| Formula | System | Functional | Remark | Radial force constant of the shortest P–O pair [eV/Å²] | Bond-stretching force constant between phosphorus and each of its 2nd to 3rd closest oxygen atoms [eV/Å²] | Bond-stretching force constant k between P and its 4th closest O atom [eV/Å²] |
|---|---|---|---|---|---|---|
| monoclinic gallium sesquioxide | interstitial phosphorus atom, net charge +5 e | r²SCAN | rough, as a distortion around the defect is nearly unstable | 33.0 | 27.9 | 26.5 |